Computed values

r2SCAN + SOC predicts that electrons in the conduction band of trigonal strontium tantalum oxide (Sr5Ta4O15) (P-3m1) has a Seebeck coefficient at 600 K (doping 1e+18 per cm³) of -639 μV/K, a Seebeck coefficient at 600 K (doping 1e+19 per cm³) of -442 μV/K, a Seebeck coefficient at 600 K (doping 1e+20 per cm³) of -255 μV/K and a Seebeck coefficient at 600 K (doping 1e+21 per cm³) of -118 μV/K.

r2SCAN + SOC gives p-type transport in trigonal calcium copper zinc phosphide (Ca3Cu2Zn2P4) (P-3m1) (remark: The undoped crystal's own electrons and holes change the coefficient by 10 μV/K or more up to 10¹⁸ per cm³ at 300 K, up to 10¹⁹ at 600 K and up to 10²⁰ at 900 K, and the second set's often at heavier doping and lower temperature too. Those values hang on the gap, and on giving electrons and holes the same relaxation time. r2SCAN usually makes a gap too narrow. HSE06 gives these bands a gap of 0.64 eV) a Seebeck coefficient at 600 K (doping 1e+18 per cm³) of 99 μV/K, a Seebeck coefficient at 600 K (doping 1e+19 per cm³) of 154 μV/K and a Seebeck coefficient at 600 K (doping 1e+20 per cm³) of 124 μV/K.

HSE06 + SOC gives electrons in the conduction band of cubic silver tantalum telluride (Ag3TaTe4) (P-43m) a Seebeck coefficient at 600 K (doping 1e+18 per cm³) of -696 μV/K, a Seebeck coefficient at 600 K (doping 1e+19 per cm³) of -498 μV/K, a Seebeck coefficient at 600 K (doping 1e+20 per cm³) of -301 μV/K and a Seebeck coefficient at 600 K (doping 1e+21 per cm³) of -112 μV/K.

r2SCAN + SOC predicts that p-type transport in monoclinic BiSb7Te12 (C2/m) (remark: The undoped crystal's own electrons and holes change the coefficient by 10 μV/K or more up to 10¹⁸ per cm³ at 300 K, up to 10¹⁹ at 600 K and up to 10²⁰ at 900 K, and the second set's often at heavier doping and lower temperature too. Those values hang on the gap, and on giving electrons and holes the same relaxation time. r2SCAN usually makes a gap too narrow. In the DFT code and without spin-orbit coupling, HSE06 gives these bands a gap of 0.48 eV) has a Seebeck coefficient at 600 K (doping 1e+18 per cm³) of 65 μV/K, a Seebeck coefficient at 600 K (doping 1e+19 per cm³) of 165 μV/K, a Seebeck coefficient at 600 K (doping 1e+20 per cm³) of 179 μV/K and a Seebeck coefficient at 600 K (doping 1e+21 per cm³) of 47 μV/K.

r2SCAN + SOC gives p-type transport in monoclinic La2N2S (C2/c) (remark: The undoped crystal's own electrons and holes change the coefficient by 10 μV/K or more up to 10¹⁹ per cm³ at 900 K, and the second set's often at heavier doping and lower temperature too. Those values hang on the gap, and on giving electrons and holes the same relaxation time. r2SCAN usually makes a gap too narrow. HSE06 gives these bands a gap of 1.26 eV) a Seebeck coefficient at 600 K (doping 1e+18 per cm³) of 694 μV/K, a Seebeck coefficient at 600 K (doping 1e+19 per cm³) of 504 μV/K, a Seebeck coefficient at 600 K (doping 1e+20 per cm³) of 308 μV/K and a Seebeck coefficient at 600 K (doping 1e+21 per cm³) of 127 μV/K.

HSE06 + SOC gives electrons in the conduction band of rhombohedral Cd4Te3Se (R3m) a Seebeck coefficient at 600 K (doping 1e+18 per cm³) of -307 μV/K, a Seebeck coefficient at 600 K (doping 1e+19 per cm³) of -135 μV/K and a Seebeck coefficient at 600 K (doping 1e+20 per cm³) of -43 μV/K.

HSE06 + SOC predicts that electrons in the conduction band of trigonal HgGeSe (P3m1) has a Seebeck coefficient at 600 K (doping 1e+18 per cm³) of -73 μV/K, a Seebeck coefficient at 600 K (doping 1e+19 per cm³) of -208 μV/K, a Seebeck coefficient at 600 K (doping 1e+20 per cm³) of -149 μV/K and a Seebeck coefficient at 600 K (doping 1e+21 per cm³) of -54 μV/K.

r2SCAN + SOC gives p-type transport in monoclinic V2O3(SeO4)2 (C2/c) a Seebeck coefficient at 600 K (doping 1e+18 per cm³) of 779 μV/K, a Seebeck coefficient at 600 K (doping 1e+19 per cm³) of 581 μV/K, a Seebeck coefficient at 600 K (doping 1e+20 per cm³) of 382 μV/K and a Seebeck coefficient at 600 K (doping 1e+21 per cm³) of 185 μV/K.

HSE06 + SOC gives p-type transport in tetragonal strontium germanide (Sr5Ge3) (I4/mcm) a Seebeck coefficient at 600 K (doping 1e+18 per cm³) of 12 μV/K, a Seebeck coefficient at 600 K (doping 1e+19 per cm³) of 14 μV/K, a Seebeck coefficient at 600 K (doping 1e+20 per cm³) of 36 μV/K and a Seebeck coefficient at 600 K (doping 1e+21 per cm³) of 49 μV/K.

HSE06 + SOC gives electrons in plumboselite (Pb3O2(SeO3)) (Cmc21) a Seebeck coefficient at 600 K (doping 1e+18 per cm³) of -600 μV/K, a Seebeck coefficient at 600 K (doping 1e+19 per cm³) of -405 μV/K, a Seebeck coefficient at 600 K (doping 1e+20 per cm³) of -236 μV/K and a Seebeck coefficient at 600 K (doping 1e+21 per cm³) of -111 μV/K.

r2SCAN + SOC predicts that electrons in pyrochlore Lu2Ge2O7 (Fd-3m) has a Seebeck coefficient at 600 K (doping 1e+18 per cm³) of -442 μV/K, a Seebeck coefficient at 600 K (doping 1e+19 per cm³) of -248 μV/K and a Seebeck coefficient at 600 K (doping 1e+20 per cm³) of -90 μV/K.

HSE06 + SOC gives electrons in the conduction band of monoclinic RhSiTe (P21/c) a Seebeck coefficient at 600 K (doping 1e+18 per cm³) of -593 μV/K, a Seebeck coefficient at 600 K (doping 1e+19 per cm³) of -400 μV/K, a Seebeck coefficient at 600 K (doping 1e+20 per cm³) of -241 μV/K and a Seebeck coefficient at 600 K (doping 1e+21 per cm³) of -133 μV/K.

r2SCAN + SOC gives holes in SrTa2N4 (Cmcm) (remark: The undoped crystal's own electrons and holes change the coefficient by 10 μV/K or more up to 10¹⁸ per cm³ at 600 K and up to 10¹⁹ at 900 K, and the second set's often at heavier doping and lower temperature too. Those values, of which some even have their sign reversed, hang on the gap, and on giving electrons and holes the same relaxation time. r2SCAN usually makes a gap too narrow. HSE06 gives these bands a gap of 1.15 eV) a Seebeck coefficient at 600 K (doping 1e+18 per cm³) of 543 μV/K, a Seebeck coefficient at 600 K (doping 1e+19 per cm³) of 534 μV/K, a Seebeck coefficient at 600 K (doping 1e+20 per cm³) of 341 μV/K and a Seebeck coefficient at 600 K (doping 1e+21 per cm³) of 161 μV/K.

r2SCAN + SOC predicts that p-type transport in trigonal lithium yttrium copper phosphide (LiYCu2P2) (P-3m1) (remark: The undoped crystal's own electrons and holes change the coefficient by 10 μV/K or more up to 10²⁰ per cm³ at 300 K, up to 10²¹ at 600 K and up to 10²¹ at 900 K, and the second set's often at heavier doping and lower temperature too. Those values, of which some even have their sign reversed, hang on the overlap, and on giving electrons and holes the same relaxation time. r2SCAN can close a real gap. HSE06 gives these bands no gap) has a Seebeck coefficient at 600 K (doping 1e+18 per cm³) of -13 μV/K, a Seebeck coefficient at 600 K (doping 1e+19 per cm³) of -13 μV/K, a Seebeck coefficient at 600 K (doping 1e+20 per cm³) of -10 μV/K and a Seebeck coefficient at 600 K (doping 1e+21 per cm³) of 37 μV/K.

r2SCAN + SOC gives electrons in the conduction band of orthorhombic bismuth scandium oxide (Bi3ScO7) (C2221) (remark: The undoped crystal's own electrons and holes change the coefficient by 10 μV/K or more up to 10²⁰ per cm³ at 300 K, up to 10²¹ at 600 K and up to 10²¹ at 900 K, and the second set's often at heavier doping and lower temperature too. Those values hang on the overlap, and on giving electrons and holes the same relaxation time. r2SCAN can close a real gap. HSE06 gives these bands a gap of 0.12 eV) a Seebeck coefficient at 600 K (doping 1e+18 per cm³) of -41 μV/K, a Seebeck coefficient at 600 K (doping 1e+19 per cm³) of -43 μV/K, a Seebeck coefficient at 600 K (doping 1e+20 per cm³) of -63 μV/K and a Seebeck coefficient at 600 K (doping 1e+21 per cm³) of -67 μV/K.

HSE06 + SOC gives electrons in the conduction band of monoclinic calcium zinc oxide (Ca5ZnO6) (C2/m) a Seebeck coefficient at 600 K (doping 1e+18 per cm³) of -468 μV/K, a Seebeck coefficient at 600 K (doping 1e+19 per cm³) of -274 μV/K and a Seebeck coefficient at 600 K (doping 1e+20 per cm³) of -108 μV/K.